According to r²SCAN, CuAuSn3 in P-1 has a modulus of the gold nuclear quadrupole coupling e²Qq/h of 80.8 MHz and a maximum gold nuclear quadrupole resonance (NQR) frequency of 40.8 MHz. According to r2SCAN+rVV10, CaAu2SnSe4 in I222 has a modulus of the gold nuclear quadrupole coupling e²Qq/h of 584 MHz and a maximum gold nuclear quadrupole resonance (NQR) frequency of 292 MHz. At the r²SCAN level, Ca2HgF6 in Immm shows a modulus of the mercury nuclear quadrupole coupling e²Qq/h of 9.04 MHz and a maximum mercury nuclear quadrupole resonance (NQR) frequency of 4.68 MHz. At the r2SCAN+rVV10 level, CsHgI2F in P2_1/m shows a modulus of the mercury nuclear quadrupole coupling e²Qq/h of 319 MHz and a maximum mercury nuclear quadrupole resonance (NQR) frequency of 160 MHz.